Relaxed structures from a DFT study of TiSi2 (P6222); C40 structure, in shear on (11-21) along [-12-1-3]

They can include metastable forms, forms that only their symmetry keeps from distorting, and reference structures, such as a clean host or a free molecule. Many lattices were held, and may come from another functional.

The crystal (6 Si and 3 Ti atoms), relaxed in r2SCAN with its shear strain held at 1.4% and its other strains free:
9
Lattice="-1.3345 -3.9236 2.2129 2.771 3.1178 2.2129 -5.3081 3.1178 2.2129" pbc="T T T"
Si -0.864 -0.242 1.445
Ti 0.507 2.081 1.48
Si -1.975 1.935 2.171
Si 0.54 0.483 3.729
Si -5.099 -0.195 4.058
Ti -3.71 2.19 4.059
Si -2.318 4.572 4.06
Ti -0.551 2.718 4.419
Si -1.899 0.383 4.453

The crystal (6 Si and 3 Ti atoms), relaxed in r2SCAN with its shear strain held at 3.5% and its other strains free:
9
Lattice="-1.2776 -3.9306 2.2099 2.8109 3.1208 2.2099 -5.2765 3.1208 2.2099" pbc="T T T"
Si -0.826 -0.238 1.449
Ti 0.541 2.088 1.483
Si -1.939 1.94 2.156
Si 0.625 0.489 3.733
Si -5.025 -0.208 4.054
Ti -3.642 2.181 4.058
Si -2.253 4.565 4.06
Si -1.811 0.385 4.437
Ti -0.47 2.723 4.402

The crystal (6 Si and 3 Ti atoms), relaxed in r2SCAN with its shear strain held at 7% and its other strains free:
9
Lattice="-1.1819 -3.9425 2.2064 2.8759 3.1299 2.2064 -5.2205 3.1299 2.2064" pbc="T T T"
Si -0.761 -0.232 1.458
Ti 0.598 2.104 1.489
Si -1.879 1.95 2.134
Si 0.767 0.506 3.74
Si -4.897 -0.224 4.054
Ti -3.526 2.172 4.061
Si -2.141 4.56 4.065
Si -1.667 0.392 4.41
Ti -0.335 2.736 4.375

The crystal (6 Si and 3 Ti atoms), relaxed in r2SCAN with its shear strain held at 10.5% and its other strains free:
9
Lattice="-1.0834 -3.9583 2.2033 2.9365 3.1474 2.2033 -5.1588 3.1474 2.2033" pbc="T T T"
Si -0.689 -0.222 1.471
Ti 0.656 2.129 1.492
Si -1.818 1.964 2.113
Si 0.907 0.536 3.742
Si -4.76 -0.231 4.06
Ti -3.406 2.169 4.068
Si -2.027 4.565 4.073
Ti -0.205 2.756 4.344
Si -1.525 0.401 4.382

The crystal (6 Si and 3 Ti atoms), relaxed in r2SCAN with its shear strain held at 14% and its other strains free:
9
Lattice="-0.9824 -3.9839 2.1985 2.9925 3.1725 2.1985 -5.089 3.1725 2.1985" pbc="T T T"
Si -0.609 -0.215 1.489
Si -1.753 1.984 2.089
Ti -0.268 -1.824 3.693
Si 1.044 0.574 3.737
Si -4.607 -0.234 4.071
Ti -3.279 2.169 4.077
Si -1.914 4.575 4.079
Si -1.385 0.408 4.343
Ti -0.078 2.783 4.299

The crystal (6 Si and 3 Ti atoms), relaxed in r2SCAN with its shear strain held at 17.5% and its other strains free:
9
Lattice="-0.8896 -4.0193 2.1929 3.0565 3.1927 2.1929 -5.018 3.1927 2.1929" pbc="T T T"
Si -0.526 -0.221 1.517
Ti 0.775 2.18 1.502
Si -1.68 2.003 2.068
Si 1.174 0.6 3.734
Si -4.45 -0.246 4.084
Ti -3.148 2.161 4.08
Si -1.796 4.574 4.077
Si -1.256 0.4 4.29
Ti 0.049 2.801 4.252

The crystal (6 Si and 3 Ti atoms), relaxed in r2SCAN with its shear strain held at 21% and its other strains free:
9
Lattice="-0.8068 -4.0372 2.2001 3.1302 3.2041 2.2001 -4.9463 3.2041 2.2001" pbc="T T T"
Si -0.454 -0.227 1.541
Ti 0.843 2.188 1.52
Si -1.607 2.017 2.066
Si 1.302 0.612 3.762
Si -4.299 -0.251 4.111
Ti -3.013 2.16 4.101
Si -1.666 4.576 4.089
Ti 0.184 2.818 4.243
Si -1.125 0.397 4.268

The crystal (6 Si and 3 Ti atoms), relaxed in r2SCAN with its shear strain held at 28% and its other strains free:
9
Lattice="-0.6818 -4.0369 2.2674 3.304 3.2675 2.2674 -4.7476 3.2675 2.2674" pbc="T T T"
Si -0.315 -0.208 1.528
Si -1.557 1.992 2.01
Ti 0.226 -1.741 3.781
Si 1.565 0.709 3.788
Ti -2.686 2.224 4.238
Si -1.419 4.614 4.218
Si -3.835 -0.163 4.382
Ti 0.497 2.906 4.399
Si -0.73 0.522 4.532

The crystal (6 Si and 3 Ti atoms), relaxed in r2SCAN with its shear strain held at 26.25% and its other strains free:
9
Lattice="-0.697 -4.0398 2.2322 3.252 3.2244 2.2322 -4.8263 3.2244 2.2322" pbc="T T T"
Ti 0.93 2.215 1.54
Si -0.357 -0.227 1.557
Si -1.523 2.015 2.056
Si 1.494 0.639 3.822
Si -1.473 4.587 4.142
Si -4.019 -0.23 4.225
Ti -2.795 2.181 4.169
Si -0.895 0.434 4.337
Ti 0.392 2.858 4.287

The crystal (6 Si and 3 Ti atoms), relaxed in r2SCAN with its shear strain held at 24.5% and its other strains free:
9
Lattice="-0.7322 -4.0428 2.2185 3.2101 3.2151 2.2185 -4.867 3.2151 2.2185" pbc="T T T"
Ti 0.905 2.201 1.535
Si -0.388 -0.229 1.554
Si -1.547 2.018 2.06
Si 1.43 0.625 3.802
Ti -2.869 2.168 4.14
Si -1.535 4.578 4.12
Si -4.119 -0.243 4.177
Si -0.977 0.413 4.299
Ti 0.322 2.841 4.263

The crystal (6 Si and 3 Ti atoms), relaxed in PBEsol with its shear strain held at 1.4% and its other strains free:
9
Lattice="-1.3264 -3.9082 2.2037 2.7555 3.1073 2.2037 -5.3005 3.1073 2.2037" pbc="T T T"
Si -0.861 -0.245 1.448
Ti 0.5 2.075 1.474
Si -1.97 1.932 2.17
Si 0.534 0.488 3.705
Si -5.084 -0.185 4.041
Ti -3.707 2.183 4.043
Si -2.329 4.547 4.043
Si -1.904 0.381 4.425
Ti -0.559 2.71 4.4

The crystal (6 Si and 3 Ti atoms), relaxed in PBEsol with its shear strain held at 3.5% and its other strains free:
9
Lattice="-1.2685 -3.9161 2.2 2.7945 3.11 2.2 -5.2704 3.11 2.2" pbc="T T T"
Si -0.823 -0.242 1.453
Ti 0.534 2.082 1.478
Si -1.935 1.938 2.154
Si 0.619 0.494 3.709
Si -5.01 -0.199 4.038
Ti -3.641 2.173 4.04
Si -2.266 4.539 4.042
Si -1.818 0.382 4.406
Ti -0.479 2.714 4.381

The crystal (6 Si and 3 Ti atoms), relaxed in PBEsol with its shear strain held at 7% and its other strains free:
9
Lattice="-1.1708 -3.9297 2.1952 2.8571 3.1193 2.1952 -5.2162 3.1193 2.1952" pbc="T T T"
Si -0.757 -0.234 1.464
Ti 0.59 2.098 1.483
Si -1.876 1.949 2.13
Si 0.761 0.511 3.713
Si -4.881 -0.218 4.037
Ti -3.526 2.162 4.041
Si -2.159 4.533 4.043
Ti -0.347 2.727 4.35
Si -1.676 0.388 4.374

The crystal (6 Si and 3 Ti atoms), relaxed in PBEsol with its shear strain held at 10.5% and its other strains free:
9
Lattice="-1.0705 -3.9478 2.1905 2.9158 3.1368 2.1905 -5.1567 3.1368 2.1905" pbc="T T T"
Si -0.683 -0.224 1.478
Ti 0.647 2.123 1.487
Si -1.817 1.964 2.107
Si 0.901 0.539 3.714
Si -4.743 -0.228 4.041
Ti -3.409 2.157 4.047
Si -2.049 4.535 4.048
Si -1.537 0.395 4.338
Ti -0.219 2.746 4.313

The crystal (6 Si and 3 Ti atoms), relaxed in PBEsol with its shear strain held at 14% and its other strains free:
9
Lattice="-0.9684 -3.9755 2.1843 2.9709 3.1607 2.1843 -5.0901 3.1607 2.1843" pbc="T T T"
Si -0.603 -0.217 1.497
Ti 0.705 2.152 1.491
Si -1.754 1.985 2.081
Si 1.038 0.573 3.71
Si -4.591 -0.236 4.05
Ti -3.285 2.155 4.053
Si -1.938 4.543 4.051
Si -1.402 0.4 4.291
Ti -0.095 2.77 4.264

The crystal (6 Si and 3 Ti atoms), relaxed in PBEsol with its shear strain held at 17.5% and its other strains free:
9
Lattice="-0.8742 -4.0074 2.1792 3.0333 3.1799 2.1792 -5.0216 3.1799 2.1792" pbc="T T T"
Si -0.522 -0.221 1.523
Ti 0.765 2.17 1.5
Si -1.685 2.005 2.059
Si 1.169 0.597 3.712
Si -1.822 4.544 4.05
Si -4.436 -0.249 4.061
Ti -3.157 2.148 4.056
Si -1.272 0.395 4.241
Ti 0.031 2.79 4.218

The crystal (6 Si and 3 Ti atoms), relaxed in PBEsol with its shear strain held at 21% and its other strains free:
9
Lattice="-0.7892 -4.0212 2.1858 3.1054 3.1883 2.1858 -4.9548 3.1883 2.1858" pbc="T T T"
Si -0.451 -0.227 1.547
Ti 0.831 2.175 1.517
Si -1.618 2.017 2.05
Si 1.299 0.606 3.74
Si -4.287 -0.255 4.089
Ti -3.024 2.145 4.077
Si -1.696 4.543 4.063
Si -1.14 0.394 4.221
Ti 0.161 2.806 4.204

The crystal (6 Si and 3 Ti atoms), relaxed in PBEsol with its shear strain held at 24.5% and its other strains free:
9
Lattice="-0.708 -4.0229 2.1998 3.1814 3.1942 2.1998 -4.8881 3.1942 2.1998" pbc="T T T"
Ti 0.9 2.175 1.541
Si -0.386 -0.232 1.572
Si -1.556 2.023 2.045
Si 1.427 0.614 3.784
Si -4.133 -0.252 4.129
Ti -2.891 2.151 4.108
Si -1.569 4.548 4.085
Si -1.004 0.403 4.226
Ti 0.291 2.824 4.208

The crystal (6 Si and 3 Ti atoms), relaxed in PBEsol with its shear strain held at 31.5% and its other strains free:
9
Lattice="-0.5589 -3.9875 2.2421 3.3427 3.2314 2.2421 -4.7396 3.2314 2.2421" pbc="T T T"
Si -0.263 -0.22 1.623
Ti 1.036 2.198 1.612
Si -1.471 2.024 1.982
Si 1.674 0.662 3.876
Ti -2.597 2.235 4.187
Si -1.294 4.629 4.16
Si -3.772 -0.159 4.273
Si -0.715 0.477 4.294
Ti 0.551 2.902 4.262

The crystal (6 Si and 3 Ti atoms), relaxed in PBEsol with its shear strain held at 29.75% and its other strains free:
9
Lattice="-0.5953 -4.0032 2.2305 3.3021 3.2165 2.2305 -4.7793 3.2165 2.2305" pbc="T T T"
Si -0.294 -0.227 1.61
Ti 0.999 2.19 1.584
Si -1.484 2.022 2.011
Si 1.615 0.643 3.853
Si -1.37 4.593 4.137
Si -3.867 -0.201 4.231
Ti -2.676 2.198 4.167
Ti 0.485 2.874 4.243
Si -0.786 0.451 4.276

The crystal (6 Si and 3 Ti atoms), relaxed in PBEsol with its shear strain held at 28% and its other strains free:
9
Lattice="-0.6307 -4.0151 2.2199 3.2595 3.2081 2.2199 -4.8151 3.2081 2.2199" pbc="T T T"
Si -0.322 -0.228 1.597
Ti 0.963 2.187 1.564
Si -1.506 2.021 2.026
Si 1.553 0.632 3.826
Ti -2.749 2.175 4.147
Si -1.44 4.572 4.12
Si -3.955 -0.227 4.196
Ti 0.421 2.854 4.23
Si -0.858 0.43 4.261

The crystal (6 Si and 3 Ti atoms), relaxed in PBEsol with its shear strain held at 26.81% and its other strains free:
9
Lattice="-0.6554 -4.0199 2.2128 3.2313 3.204 2.2128 -4.8396 3.204 2.2128" pbc="T T T"
Si -0.343 -0.229 1.589
Ti 0.94 2.184 1.554
Si -1.523 2.022 2.033
Si 1.51 0.626 3.81
Ti -2.797 2.165 4.134
Si -1.485 4.563 4.109
Si -4.013 -0.237 4.174
Si -0.908 0.42 4.249
Ti 0.376 2.845 4.222

The crystal (6 Si and 3 Ti atoms), relaxed in RPBE with its shear strain held at 1.4% and its other strains free:
9
Lattice="-1.3483 -3.9649 2.2358 2.8002 3.1501 2.2358 -5.3627 3.1501 2.2358" pbc="T T T"
Si -0.872 -0.246 1.463
Ti 0.512 2.103 1.495
Si -1.994 1.956 2.196
Si 0.546 0.489 3.765
Si -5.15 -0.195 4.1
Ti -3.748 2.212 4.102
Si -2.343 4.616 4.102
Si -1.92 0.386 4.496
Ti -0.557 2.746 4.464

The crystal (6 Si and 3 Ti atoms), relaxed in RPBE with its shear strain held at 3.5% and its other strains free:
9
Lattice="-1.2908 -3.9716 2.2329 2.8407 3.1527 2.2329 -5.3311 3.1527 2.2329" pbc="T T T"
Si -0.835 -0.243 1.468
Ti 0.547 2.11 1.499
Si -1.957 1.961 2.182
Si 0.632 0.495 3.769
Si -5.075 -0.208 4.097
Ti -3.679 2.203 4.101
Si -2.277 4.609 4.102
Ti -0.474 2.75 4.448
Si -1.832 0.388 4.479

The crystal (6 Si and 3 Ti atoms), relaxed in RPBE with its shear strain held at 7% and its other strains free:
9
Lattice="-1.194 -3.9837 2.2295 2.9065 3.1617 2.2295 -5.2757 3.1617 2.2295" pbc="T T T"
Si -0.769 -0.236 1.478
Ti 0.605 2.125 1.505
Si -1.897 1.971 2.16
Si 0.775 0.512 3.776
Si -4.946 -0.225 4.097
Ti -3.563 2.193 4.104
Si -2.165 4.604 4.106
Ti -0.338 2.763 4.421
Si -1.686 0.393 4.453

The crystal (6 Si and 3 Ti atoms), relaxed in RPBE with its shear strain held at 10.5% and its other strains free:
9
Lattice="-1.0953 -3.9993 2.2269 2.9688 3.1782 2.2269 -5.2144 3.1782 2.2269" pbc="T T T"
Si -0.697 -0.227 1.493
Ti 0.664 2.149 1.51
Si -1.835 1.986 2.139
Si 0.918 0.539 3.78
Si -4.807 -0.233 4.104
Ti -3.442 2.189 4.111
Si -2.051 4.608 4.114
Si -1.544 0.401 4.423
Ti -0.207 2.783 4.389

The crystal (6 Si and 3 Ti atoms), relaxed in RPBE with its shear strain held at 14% and its other strains free:
9
Lattice="-0.9953 -4.0251 2.2229 3.0278 3.2015 2.2229 -5.1451 3.2015 2.2229" pbc="T T T"
Si -0.617 -0.221 1.515
Ti 0.724 2.177 1.515
Si -1.769 2.005 2.116
Si 1.056 0.573 3.777
Si -4.655 -0.237 4.116
Ti -3.315 2.187 4.12
Si -1.935 4.617 4.121
Ti -0.08 2.807 4.345
Si -1.404 0.406 4.385

The crystal (6 Si and 3 Ti atoms), relaxed in RPBE with its shear strain held at 17.5% and its other strains free:
9
Lattice="-0.9031 -4.0606 2.2192 3.0939 3.2204 2.2192 -5.0731 3.2204 2.2192" pbc="T T T"
Si -0.535 -0.227 1.545
Ti 0.787 2.196 1.524
Si -1.695 2.022 2.096
Si 1.188 0.598 3.776
Si -4.497 -0.252 4.131
Ti -3.182 2.178 4.126
Si -1.815 4.616 4.121
Si -1.272 0.397 4.337
Ti 0.049 2.823 4.301

The crystal (6 Si and 3 Ti atoms), relaxed in RPBE with its shear strain held at 21% and its other strains free:
9
Lattice="-0.8185 -4.0813 2.2262 3.1678 3.2306 2.2262 -5.0018 3.2306 2.2262" pbc="T T T"
Ti 0.855 2.203 1.541
Si -0.461 -0.236 1.571
Si -1.622 2.035 2.091
Si 1.317 0.609 3.802
Ti -3.045 2.173 4.147
Si -1.686 4.614 4.134
Si -4.344 -0.261 4.161
Si -1.14 0.39 4.316
Ti 0.183 2.839 4.291

The crystal (6 Si and 3 Ti atoms), relaxed in RPBE with its shear strain held at 28% and its other strains free:
9
Lattice="-0.6647 -4.0751 2.2713 3.3262 3.2625 2.2713 -4.8409 3.2625 2.2713" pbc="T T T"
Si -0.325 -0.225 1.614
Ti 0.967 2.243 1.57
Si -1.526 2.03 2.06
Si 1.577 0.658 3.873
Ti -2.747 2.214 4.241
Si -1.427 4.649 4.214
Si -3.964 -0.22 4.318
Si -0.826 0.448 4.416
Ti 0.459 2.897 4.355

The crystal (6 Si and 3 Ti atoms), relaxed in RPBE with its shear strain held at 31.5% and its other strains free:
9
Lattice="-0.6963 -4.0623 2.3795 3.5002 3.3537 2.3795 -4.7069 3.3537 2.3795" pbc="T T T"
Si -0.182 -0.162 1.536
Si -1.539 1.989 2.031
Si 1.404 0.817 3.575
Ti 0.248 -1.609 3.892
Si -1.348 4.704 4.442
Ti -2.456 2.267 4.484
Ti 0.758 3.006 4.714
Si -3.61 -0.098 4.765
Si -0.437 0.634 5.063

The crystal (6 Si and 3 Ti atoms), relaxed in RPBE with its shear strain held at 24.5% and its other strains free:
9
Lattice="-0.7399 -4.0855 2.2434 3.2469 3.2396 2.2434 -4.9275 3.2396 2.2434" pbc="T T T"
Si -0.394 -0.239 1.59
Ti 0.919 2.212 1.56
Si -1.563 2.037 2.083
Si 1.446 0.621 3.842
Si -4.169 -0.255 4.22
Ti -2.903 2.18 4.185
Si -1.558 4.616 4.163
Si -0.994 0.404 4.34
Ti 0.318 2.86 4.305
